First-principles data

We ran DFT-LDA on lead oxide (PbO2) (Pnnm, orthorhombic) (1.5 GPa) (remark: doubtful: the cell may not be fully relaxed) and found that its minimum optical phonon frequency ω_min at the Γ point (imaginary modes negative) is -30.99 cm⁻¹.